With the learned potential PET-MAD, at its own relaxed structure and not DFT's, we obtain for Hf3Ge4As6 (P21/m) an equilibrium volume predicted by a machine-learned interatomic potential of 19.96 A^3/atom, a formation energy ΔEf with structures relaxed and evaluated by a machine-learned interatomic potential of -0.423 eV per atom and a MLIP energy above competing phases (MLIP-relaxed structures) of 142 meV per atom. Calculations on Ti₃Y₂B₂ (C2/c, no. 15) with the learned potential PET-MAD, at its own relaxed structure and not DFT's yield an equilibrium volume predicted by a machine-learned interatomic potential of 17.09 A^3/atom, a formation energy ΔEf with structures relaxed and evaluated by a machine-learned interatomic potential of -0.166 eV per atom and a MLIP energy above competing phases (MLIP-relaxed structures) of 362 meV per atom. Calculations on SrCoSc2S6 (Cm) with the learned potential PET-OMATPES, at its own relaxed structure and not DFT's yield an equilibrium volume predicted by a machine-learned interatomic potential of 19.84 A^3/atom, a formation energy ΔEf with structures relaxed and evaluated by a machine-learned interatomic potential of -1.666 eV per atom and a MLIP energy above competing phases (MLIP-relaxed structures) of 79 meV per atom. Calculations on B20 CoGe (P213) with the learned potential PET-OMATPES, at its own relaxed structure and not DFT's yield an equilibrium volume predicted by a machine-learned interatomic potential of 12.04 A^3/atom, a formation energy ΔEf with structures relaxed and evaluated by a machine-learned interatomic potential of -0.067 eV per atom and a MLIP energy above competing phases (MLIP-relaxed structures) of 38 meV per atom.